[DFT-HSE06] CaCl2-type calcium bromide, (001) surface, 6.5 Å film: computed direct band gap = 5.246 eV
[PBE0] GeSiO4 (I41md), (110) surface, 4.3 Å film: computed direct band gap = 5.770 eV
[DFT-r2SCAN] InAl2P3 (P3m1), (11-20) surface, 8.0 Å film: computed direct band gap = 1.890 eV
[DFT-PBEsol] wurtzite aluminum nitride (P63mc), (10-10) surface, 16.3 Å film: computed direct band gap = 2.849 eV [measured: bulk AlN (P63mc): band gap = 6.1 eV]